Calculated properties

* CaHfGe₂O₇ in C2, electron transport: HSE06 + SOC Seebeck coefficient at 900 K (doping 1e+18 per cm³) -536 μV/K, Seebeck coefficient at 900 K (doping 1e+19 per cm³) -339 μV/K, Seebeck coefficient at 900 K (doping 1e+20 per cm³) -157 μV/K
* Mg₃HgS₄ in Pmn2₁, electron transport: HSE06 + SOC Seebeck coefficient at 900 K (doping 1e+18 per cm³) -476 μV/K, Seebeck coefficient at 900 K (doping 1e+19 per cm³) -282 μV/K, Seebeck coefficient at 900 K (doping 1e+20 per cm³) -115 μV/K
* CuHg₂BSe₄ in I-4, at 300 K: r2SCAN frequency below which heat is carried (50%) 19 cm-1, frequency below which heat is carried (90%) 90 cm-1
* La6MnGe2S14 in P3, at 600 K: r2SCAN lattice thermal conductivity within one 100 nm grain (a) 0.80 W/(m K), lattice thermal conductivity within one 100 nm grain (b) 0.80 W/(m K), lattice thermal conductivity within one 100 nm grain (c) 0.95 W/(m K)
* LiBaSb in P6₃/mmc: HSE06 electronic permittivity 8.44, refractive index 2.90, birefringence 0.156, reflectance below the gap 0.238, electronic polarisability 16.1 Å³ per formula unit
* M'-type TmTaO₄: r2SCAN mean longitudinal polar phonon 70 meV
* SrMo₂O₂(P₂O₇)₂ in P2₁/c: r²SCAN+U rms displacement along one axis at 298 K (Sr) 0.099 Å, rms displacement along one axis at 298 K (Mo) 0.068 Å, rms displacement along one axis at 298 K (P) 0.075 Å, rms displacement along one axis at 298 K (O) 0.104 Å
* Zr₄Fe₂In₅ in P2/m, indium 3d core state, reference: indium, in space group 139: r2SCAN binding energy from the Fermi level 443.56 eV, binding energy shift -0.34 eV, initial state part of the shift -0.33 eV, screening part of the shift -0.01 eV
* BaY2CuO5 in Pnma: HSE06 electronic permittivity 4.18, refractive index 2.04, birefringence 0.053, reflectance below the gap 0.118, electronic polarisability 15.1 Å³ per formula unit
* LaCrS3 in Pnma: r2SCAN rms displacement along one axis at 0 K (La) 0.035 Å, rms displacement along one axis at 0 K (Cr) 0.042 Å, rms displacement along one axis at 0 K (S) 0.049 Å
* Mg₃N₂ in R-3c: r2SCAN vibrational free energy (50 K) 72 meV/atom, vibrational free energy (100 K) 71 meV/atom, vibrational free energy (200 K) 66 meV/atom, vibrational free energy (298 K) 54 meV/atom, vibrational free energy (600 K) -18 meV/atom, vibrational free energy (1000 K) -169 meV/atom
* YTa₇O₁₉ in P-6c2: r2SCAN elastic constant (C11) 282 GPa, elastic constant (C12) 236 GPa, elastic constant (C13) 98.6 GPa, elastic constant (C33) 389 GPa, elastic constant (C44) 77.2 GPa
* MgZrO₃ in R-3, holes: r²SCAN + SOC highest power factor over relaxation time (300 K) 34 ×10¹⁰ W/(m K² s), highest power factor over relaxation time (600 K) 34 ×10¹⁰ W/(m K² s), highest power factor over relaxation time (900 K) 32 ×10¹⁰ W/(m K² s)
* AgAlSe2 in P-4m2: r²SCAN+rVV10 (remark: without LO-TO splitting) top optical phonon 400 cm⁻¹
* Cs₂S₂O₆ in P6₃mc: r2SCAN largest Pockels coefficient 1.43 pm/V, largest n3r 5.05 pm/V, largest n3r over the permittivity along the field 0.79 pm/V
* Ag₂IF·H₂O in P2₁, holes: HSE06 + SOC Seebeck coefficient at 600 K (doping 1e+18 per cm³) 613 μV/K, Seebeck coefficient at 600 K (doping 1e+19 per cm³) 415 μV/K, Seebeck coefficient at 600 K (doping 1e+20 per cm³) 222 μV/K, Seebeck coefficient at 600 K (doping 1e+21 per cm³) 60 μV/K
* CaAl2TiO6 in C2/c, electrons: r²SCAN + SOC (remark: The electrons are so heavy that they may hop rather than move in bands, which the calculation assumes) Seebeck coefficient at 600 K (doping 1e+18 per cm³) -826 μV/K, Seebeck coefficient at 600 K (doping 1e+19 per cm³) -627 μV/K, Seebeck coefficient at 600 K (doping 1e+20 per cm³) -429 μV/K, Seebeck coefficient at 600 K (doping 1e+21 per cm³) -228 μV/K
* BaCo₂(AsO₄)₂ in R-3, at 600 K: r²SCAN+U median free path (heat carriers) 5.9 nm, median speed (heat carriers) 2.4 km/s, median lifetime (heat carriers) 2.3 ps
* KPb2(CO3)2F in P63/mmc: HSE06 electronic permittivity 3.44, refractive index 1.86, birefringence 0.251, reflectance below the gap 0.090, electronic polarisability 17.7 Å³ per formula unit
* Rh2S3 in Pbcn, at 600 K: r2SCAN frequency below which heat is carried (50%) 84 cm-1, frequency below which heat is carried (90%) 139 cm-1
* GdRu2B2 in Fddd: r2SCAN highest mode slope 6.6 cm-1/GPa, highest mode Gruneisen parameter 1.58, least Gruneisen parameter of modes from 50 cm-1 -2.3, bulk modulus 188 GPa
* Cu₄HfTe₄ in I-42m: r²SCAN+rVV10 rms displacement along one axis at 0 K (Cu) 0.051 Å, rms displacement along one axis at 0 K (Hf) 0.031 Å, rms displacement along one axis at 0 K (Te) 0.038 Å
* cristobalite-type PON in I2₁2₁2₁: r2SCAN (remark: signs depend on the cell's orientation) second-harmonic coefficient (d14) -2.45 pm/V
* Zn8Se7S in F-43m: HSE06 electronic permittivity 5.94, refractive index 2.44, birefringence 0.000, reflectance below the gap 0.175, electronic polarisability 53.1 Å³ per formula unit